Simulation summary

| crystal | space group | case | functional | remark | result | measured |
|---|---|---|---|---|---|---|
| Rb₂SrSn₂Se₄ | C2/m, no. 12 | - | DFT (r2SCAN) | - | electron effective mass 0.33 m0 | - |
| Cu₂ZnPbS₄ | I-42m, no. 121 | - | PET-OMAD-S (machine-learned potential) | without LO-TO splitting | highest Γ-point phonon frequency 310 1/cm | - |
| Zr2TiNi | P4/mmm | - | hybrid DFT (HSE06) | - | calculated band gap 0.00 eV | - |
| Sc₃AlN₄ | C2/m, no. 12 | (001) biaxial strain, ε = +0.75% | DFT-PBEsol | - | volume per atom 10.6 A^3/atom | - |
| AgAu2Cu2 | C2/m | - | DFT-PBEsol | - | longitudinal wave speed cL in a polycrystal 3.759 km/s; transverse acoustic velocity vT in polycrystalline form 1.494 km/s; elastic Debye temperature θD 205.3 K | - |
| ZrInZn₂ | I-4m2, no. 119 | - | MACE-MPA-0 (machine-learned potential) | - | volume per atom 19.3 A^3/atom | - |
| Hf₃Se₂ | I4/mmm, no. 139 | under uniaxial strain of +1% in the [110] direction | r²SCAN+D3(BJ) | - | avg. transverse strain εT -0.260 % | - |
| CsKGeCl6 | F-43m | - | DFT-PBEsol | - | formation energy per atom -1.47 eV atom⁻¹ | - |
| SrPb₂O₂Br₂ | C2/m, no. 12 | - | r²SCAN+rVV10 | - | ρ 6.503 g cm⁻³; nearest-neighbor distance averaged over all atoms 2.499 Å; unit-cell edge length a 13.41 Å; b 3.964 Å; c-axis length 8.378 Å; β (conventional cell) 127.3 degrees | - |
| Ti₂Ni | I4/mmm, no. 139 | (001) biaxial strain, ε = +2.4% | HISS | - | calculated band gap 0.00 eV | - |
| Sc₃WRu₄ | P4/mmm, no. 123 | - | SevenNet-0 (machine-learned potential) | - | volume per atom 16.2 A^3/atom | - |
| cobalt monoaluminide (CoAl) | Pmmn, no. 59 | - | DFT-PBEsol | - | calculated band gap 0.00 eV | CoAl (Pm-3m): band gap 0 eV (metallic, no gap) |
| Al₄SiC₄ | P6₃mc, no. 186 | under uniaxial strain of +2% in the [1-100] direction | PET-OMat-S+D3(BJ) (machine-learned potential) | - | ΔE vs. the undeformed cell 4.223 meV/atom; uniaxial stress σ (positive in tension) 6.074 GPa | - |
| post-perovskite MgGeO3 | Cmcm | - | DFT (r2SCAN) | - | unit-cell edge length a 2.810 Å; b 9.335 Å; c-axis length 6.931 Å; ρ 5.294 g cm⁻³; nearest-neighbor distance averaged over all atoms 1.930 Å | MgGeO3 (ilmenite, R-3): density 4.97 g/cm³ |
| Fr₂LuAgI₆ | Fm-3m, no. 225 | - | DFT (r2SCAN) | - | electron effective mass 0.24 m0 | - |
| Al₄AsO₃ | I4/mmm, no. 139 | - | DFT (LDA) | - | density of states within about 0.2 eV of the Fermi energy 0.355 states/eV per atom | - |